Computed values

compound; space group; system; functional; remark; result
BaPdO3; C2/m; -; HSE06; -; computed band gap 3.2 eV
Pb4Cd2Se5Te; P-3m1, trigonal; +0.75% biaxial strain in the (0001) plane; PET-MAD-S 1.6 (machine-learned potential); -; volume 28 Å³/atom
HfMn2O6; P-31m; -; PBEsol+U; not the ground state; largest spin moment on one atom 3.012 μB
Co2MnAl; P4/mmm, tetragonal; -; HSE06; "doubtful; without LO-TO splitting"; top optical phonon 319 cm-1